reaction Mo((CH3)3CN)2(N(CH3)2)2* → Mo((CH3)3CN)2(N(CH3)2)* + N(CH3)2* on Mo(110) precovered with 4.6 NH per nm², lateral cell area: 1.75 nm²
functional: harmonic transition-state theory on RPBE//rev-vdW-DF2
remark: may be too fast, as any rise to the separated fragments isn't counted
log10(s_r) at 300 °C, with s_r the reactive sticking coefficient without blocking by the layer: -23.0